slab model of the monoclinic HfO<sub>2</sub> (010) surface (P21/c, free-standing, 6 cation layers), with 1 × (O replaced by NH) on each face per 26 Å² cell by r2SCAN+rVV10 (remark: not checked against measurements) → mean QTAIM charge of the cations in cation plane 1 from the surface (top and bottom averaged) 2.57 e, mean QTAIM charge of the cations in cation plane 2 from the surface (top and bottom averaged) 2.64 e, mean QTAIM charge of the cations in cation plane 3 from the surface (top and bottom averaged) 2.65 e
a free-standing (100) film of 5 cation layers cut from polar orthorhombic (Pca21) ZrO2, polar axis c, bare by r2SCAN+rVV10 (remark: not checked against measurements; it may have no barrier to the lower form; only metastable) → mean QTAIM charge of the cations in cation plane 1 from the surface (top and bottom averaged) 2.60 e, mean QTAIM charge of the cations in cation plane 2 from the surface (top and bottom averaged) 2.67 e, mean QTAIM charge of the cations in cation plane 3 from the surface (top and bottom averaged) 2.68 e
slab model of the monoclinic Hf<sub>0.5</sub>Zr<sub>0.5</sub>O<sub>2</sub> (010) surface (P21/c, free-standing, 6 cation layers), Hf and Zr in alternate planes, at +3% biaxial strain, bare by r2SCAN+rVV10 (remark: not checked against measurements) → cation Bader charge averaged over cation layer 1 (layer 1 at the face with the higher vacuum level) 2.62 e, cation Bader charge averaged over cation layer 2 (layer 1 at the face with the higher vacuum level) 2.67 e, cation Bader charge averaged over cation layer 3 (layer 1 at the face with the higher vacuum level) 2.67 e, cation Bader charge averaged over cation layer 4 (layer 1 at the face with the higher vacuum level) 2.67 e, cation Bader charge averaged over cation layer 5 (layer 1 at the face with the higher vacuum level) 2.66 e, cation Bader charge averaged over cation layer 6 (layer 1 at the face with the higher vacuum level) 2.63 e